DFT (PBE) predicts that P substituting for Te in WMoSe3Te [P3m1] (1 in 4) (remark: doubtful: the moment doesn't fit the electron count, so bands are partly filled on this k-mesh) has a total spin moment m_s of the cell of 0.612 μ_B and a highest spin magnetic moment among all atomic sites of 0.087 μ_B.